{"formula": "tetragonal Pt8Co2ZnHg", "sg": "I4/mmm", "xc": "HSE06", "density of states within about 0.4 eV of the Fermi level [states/eV per atom]": 0.371, "spin polarisation near the Fermi level [%]": -5.38, "largest spin moment on one atom [μB]": 2.464}
{"formula": "PtB", "sg": "I4/mmm", "xc": "HISS+SOC", "density of states within about 0.4 eV of the Fermi level [states/eV per atom]": 0.073}
{"formula": "L12 PtFe3", "sg": "Pm-3m", "xc": "PBEsol", "density of states within about 0.4 eV of the Fermi level [states/eV per atom]": 1.244, "spin polarisation near the Fermi level [%]": -26.65, "highest zone-centre vibration of the computed cell [cm⁻¹]": 297.1, "largest spin moment on one atom [μB]": 2.643, "experiment": "ordered moment 2.7 μB (Cu3Au type, for Fe, 4.2 K, atomically ordered)"}
{"formula": "tetragonal HfZr3Ta4N4", "sg": "I4mm", "xc": "OFR2", "density of states within about 0.4 eV of the Fermi level [states/eV per atom]": 0.442}
{"formula": "orthorhombic MgAlIn2", "sg": "F222", "xc": "r2SCAN+rVV10+SOC", "density of states within about 0.4 eV of the Fermi level [states/eV per atom]": 0.373, "energy of mixing from MgIn3 and MgAl3 in the I4/mmm structure [meV/atom]": 66.19}
{"formula": "PtAlGe", "sg": "F-43m", "xc": "LDA (VWN)", "remark": "doubtful", "density of states within about 0.4 eV of the Fermi level [states/eV per atom]": 0.317}
{"formula": "tetragonal SrCo3O4", "sg": "P4/mmm", "xc": "r2SCAN", "density of states within about 0.4 eV of the Fermi level [states/eV per atom]": 0.320, "spin polarisation near the Fermi level [%]": -68.83, "largest spin moment on one atom [μB]": 2.608}
{"formula": "tetragonal Sc6Os3RuAu2", "sg": "I4mm", "xc": "PBEsol", "density of states within about 0.4 eV of the Fermi level [states/eV per atom]": 0.439, "shear modulus (Hill average) [GPa]": 70.03, "Young's modulus (Hill average) [GPa]": 182.3, "highest zone-centre vibration of the computed cell [cm⁻¹]": 331.4, "energy of mixing from Sc3Ru2Au and Sc3Os2Au in the P4/mmm structure [meV/atom]": -1.179, "Poisson's ratio (Hill average)": 0.302}
{"formula": "Hf2Mo3Cr", "sg": "R-3m", "xc": "LDA", "density of states within about 0.4 eV of the Fermi level [states/eV per atom]": 0.639}
{"formula": "monoclinic Ni2Ga2Ge", "sg": "C2/m", "xc": "PBEsol", "density of states within about 0.4 eV of the Fermi level [states/eV per atom]": 0.306}
{"formula": "trigonal In2Al4N3As3", "sg": "P3m1", "case": "fixed Ga2Al4N3As3 cell", "xc": "LDA", "density of states within about 0.4 eV of the Fermi level [states/eV per atom]": 0.105}
{"formula": "monoclinic CsRbO2Cl", "sg": "Cm", "xc": "r2SCAN", "remark": "doubtful: the average over energy may be far from the value at the Fermi level itself, and can even change the other way", "density of states within about 0.4 eV of the Fermi level [states/eV per atom]": 1.064}
{"formula": "orthorhombic MnFeSi8", "sg": "Cmmm", "xc": "r2SCAN", "density of states within about 0.4 eV of the Fermi level [states/eV per atom]": 0.330, "spin polarisation near the Fermi level [%]": -12.77, "highest zone-centre vibration of the computed cell [cm⁻¹]": 442.0, "largest spin moment on one atom [μB]": 1.393, "energy of mixing from FeSi4 and MnSi4 in the I4/mmm structure [meV/atom]": 2.563}
{"formula": "trigonal Ag2CuAl9", "sg": "P-3m1", "xc": "r2SCAN-L", "remark": "doubtful", "density of states within about 0.4 eV of the Fermi level [states/eV per atom]": 0.313}
{"formula": "ScHfRh2", "sg": "Fm-3m", "xc": "BLYP", "density of states within about 0.4 eV of the Fermi level [states/eV per atom]": 0.711}
{"formula": "tetragonal Hf5Zn", "sg": "P4/mmm", "xc": "HSE06", "density of states within about 0.4 eV of the Fermi level [states/eV per atom]": 0.782}
{"formula": "orthorhombic Ti6Nb2MoNi3", "sg": "Cmmm", "xc": "r2SCAN+rVV10", "density of states within about 0.4 eV of the Fermi level [states/eV per atom]": 1.018, "energy of mixing from Ti2NbNi and Ti2MoNi in the P4/mmm structure [meV/atom]": 10.41}
{"formula": "orthorhombic Y6Zn3AlGa2", "sg": "Immm", "case": "uniaxial strain ε = +2.4% along [001]", "xc": "PBEsol", "density of states within about 0.4 eV of the Fermi level [states/eV per atom]": 0.648, "energy relative to the unstrained cell [meV/atom]": 4.211, "uniaxial stress, positive in tension [GPa]": 2.578}
{"formula": "L12 Pt3Sn", "xc": "PBEsol", "density of states within about 0.4 eV of the Fermi level [states/eV per atom]": 0.338}
{"formula": "orthorhombic Ta3Co2Rh3", "sg": "Cmmm", "xc": "r2SCAN+rVV10", "density of states within about 0.4 eV of the Fermi level [states/eV per atom]": 0.782, "energy of mixing from Ta3Rh5 and Ta3Co5 in the Cmmm structure [meV/atom]": 47.28}
{"formula": "orthorhombic Nb3V2Cr", "sg": "Cmmm", "xc": "HSE06", "density of states within about 0.4 eV of the Fermi level [states/eV per atom]": 0.872, "highest zone-centre vibration of the computed cell [cm⁻¹]": 280.2}
{"formula": "Zr4CoNi", "sg": "I422", "xc": "WC", "density of states within about 0.4 eV of the Fermi level [states/eV per atom]": 1.216}
{"formula": "orthorhombic AgInS2", "sg": "Pmn21", "xc": "PBEsol", "density of states within about 0.4 eV of the Fermi level [states/eV per atom]": 0.083}
{"formula": "cubic CuCd2", "sg": "Fm-3m", "xc": "r2SCAN-L", "density of states within about 0.4 eV of the Fermi level [states/eV per atom]": 0.394}